Computed values

## gas-phase DEA pathway from Al(CF<sub>3</sub>)<sub>3</sub> to the fragment anion CF<sub>3</sub>⁻ and its neutral counterpart Al(CF<sub>3</sub>)<sub>2</sub>
ωB97M-V//ωB97X-D3(BJ) results
remark: not checked against measurements
thermodynamic energy threshold E<sub>thr</sub> at 0 K: 1.47 eV